| Crystal | Space group | Functional | Lattice constant a [Å] | Lattice constant b [Å] | Lattice constant c [Å] |
|---|---|---|---|---|---|
| AuIn₂Sn₂ | Aea2, No. 41 | PBEsol | 6.292 | 6.558 | 11.83 |